Within MS2, a (11-20)-oriented surface of BAlAsBi (space group R3m) (thickness t = 3.9 Å) is found to have a calculated E_g^dir of 1.521 eV.
A (111)-oriented surface of diamond (carbon) (hydrogen-terminated film, 4.1 Å thick) was studied in DFT (LDA) (remark: doubtful: it includes the strain energy of another functional's geometry), where its excess energy per unit surface area vs. the bulk and free H2 molecules equals -1.054 J/m^2.
A (100)-oriented surface of ordered AlAs0.5Sb0.5 (space group P-4m2) (thickness t = 19.1 Å) was studied in HSEsol, where its EA equals 4.13 eV.
A (11-20)-oriented surface of ordered CdSe0.5Te0.5 (space group P3m1) (thickness t = 6.7 Å) was studied in HSE06@PBE, where its EA equals 3.71 eV.